At the HSE06 on r²SCAN geometries level, an H atom (of a hydroxyl; nearest O at 0.983 and 1.84 Å; its O has In at 2.29 Å (which has 6 O), In at 2.38 Å (5 O), In at 2.41 Å (6 O)) at interstitial H (charge -1; as a hydroxyl; nearest metals Ga at 2.3 Å, In at 2.8 Å, In at 2.8 Å, In at 2.9 Å and Ga at 2.9 Å) in amorphous phase of In-Ga-Zn-O with 2:3:1 cation stoichiometry (remark: such values missed their lab check, which had only other elements; a learned potential made the glass; metals trap two of the electrons, and in HSE06 such forms are almost never as stable as charge +1; includes a lasting rearrangement of the glass) shows a C_Q (e²qQ/h) of ²H of 0.236 MHz and a quadrupolar asymmetry parameter η_Q of 0.04.
At the HSE06 on r²SCAN geometries level, an H atom (of a hydroxyl; nearest O at 0.981 and 2.02 Å; its O has Zn at 2.02 Å (which has 5 O), In at 2.19 Å (6 O), In at 2.56 Å (5 O); H at 2.29 Å) at two interstitial H from a split H2 (charge 0; as one H on metal and a hydroxyl; the metals nearest to either H are In at 1.7 Å, Zn at 2.5 Å, Ga at 2.6 Å, In at 2.6 Å and Ga at 3.0 Å) in amorphous phase of In-Ga-Zn-O with 2:1:1 cation stoichiometry (remark: such values missed their lab check, which had only other elements; a learned potential made the glass; the structure isn't a minimum in HSE06) shows a C_Q (e²qQ/h) of ²H of 0.251 MHz and a quadrupolar asymmetry parameter η_Q of 0.06.
According to r2SCAN, an H atom (neighbours Zn at 1.62 Å (which has 3 O), Zn at 1.94 Å (4 O); nearest O at 2.39 and 2.67 Å) at an O vacancy holding one H (charge -1; as H on metal; the missing O was bonded to 2 In and 2 Zn; nearest metals In at 1.9 Å, Zn at 2.1 Å, Zn at 2.1 Å, In at 2.2 Å and Zn at 3.5 Å) in amorphous ternary oxide containing indium and zinc in a mole ratio of 1 to 2 (remark: such values missed their lab check, which had only other elements; a learned potential made the glass; it may ionize in a larger cell; metals trap two of the electrons, and in HSE06 such forms are almost never as stable as charge +1) has a C_Q (e²qQ/h) of ²H of 0.064 MHz and a quadrupolar asymmetry parameter η_Q of 0.02.
According to HSE06 on r²SCAN geometries, an H atom (of a hydroxyl; nearest O at 1.003 and 1.67 Å; its O has Ga at 1.93 Å (which has 4 O), In at 2.28 Å (7 O)) at interstitial H (charge -1; as a hydroxyl; nearest metals Ga at 2.4 Å, In at 2.6 Å, Ga at 2.7 Å, Ga at 2.8 Å and Ga at 3.1 Å) in amorphous ternary oxide containing indium and gallium in a mole ratio of 1 to 2 (remark: such values missed their lab check, which had only other elements; a learned potential made the glass; metals trap two of the electrons, and in HSE06 such forms are almost never as stable as charge +1; includes a lasting rearrangement of the glass) has a C_Q (e²qQ/h) of ²H of 0.187 MHz and a quadrupolar asymmetry parameter η_Q of 0.05.
According to HSE06 on r²SCAN geometries, an H atom (neighbours Zn at 1.68 Å (which has 3 O), Zn at 1.72 Å (4 O); nearest O at 2.40 and 2.58 Å) at interstitial H (charge -1; as H on metal; nearest metals Zn at 1.7 Å, Zn at 1.7 Å, Ga at 2.6 Å, Ga at 3.0 Å and Zn at 3.6 Å) in amorphous phase of In-Ga-Zn-O with 1:3:2 cation stoichiometry (remark: such values missed their lab check, which had only other elements; a learned potential made the glass; usually not the lowest form at this charge) has a C_Q (e²qQ/h) of ²H of 0.062 MHz and a quadrupolar asymmetry parameter η_Q of 0.21.
According to LAK on r²SCAN geometries, an H atom (neighbours In at 1.74 Å (which has 4 O), In at 1.96 Å (6 O); nearest O at 2.51 and 2.53 Å) at interstitial H (charge -1; as H on metal; nearest metals In at 1.7 Å, In at 2.0 Å, In at 3.1 Å, In at 3.5 Å and Ga at 3.7 Å) in amorphous In-Ga-Zn oxide (In:Ga:Zn = 10:1:1) (remark: such values missed their lab check, which had only other elements; a learned potential made the glass; usually not the lowest form at this charge) has a C_Q (e²qQ/h) of ²H of 0.089 MHz and a quadrupolar asymmetry parameter η_Q of 0.10.
At the HSE06 on r²SCAN geometries level, an H atom (of a hydroxyl; nearest O at 0.971 and 2.31 Å; its O has Zn at 1.99 Å (which has 4 O), Zn at 1.99 Å (4 O), In at 2.49 Å (4 O)) at interstitial H (charge -1; as a hydroxyl; nearest metals Zn at 2.4 Å, Zn at 2.4 Å, In at 2.6 Å, In at 2.7 Å and Ga at 3.1 Å) in amorphous phase of In-Ga-Zn-O with 5:1:6 cation stoichiometry (remark: such values missed their lab check, which had only other elements; a learned potential made the glass; it may ionize in a larger cell; metals trap two of the electrons, and in HSE06 such forms are almost never as stable as charge +1) shows a C_Q (e²qQ/h) of ²H of 0.288 MHz and a quadrupolar asymmetry parameter η_Q of 0.07.
According to r2SCAN, an H atom (neighbours In at 1.97 Å (which has 5 O), In at 2.00 Å (5 O); nearest O at 2.77 and 2.78 Å) at an O vacancy holding one H (charge +1; as H on metal; the missing O was bonded to 3 In; nearest metals In at 2.2 Å, In at 2.5 Å, In at 2.6 Å, In at 2.8 Å and Ga at 3.0 Å) in amorphous ternary oxide containing indium and gallium in a mole ratio of 3 to 1 (remark: such values missed their lab check, which had only other elements; a learned potential made the glass) has a C_Q (e²qQ/h) of ²H of 0.037 MHz and a quadrupolar asymmetry parameter η_Q of 0.38.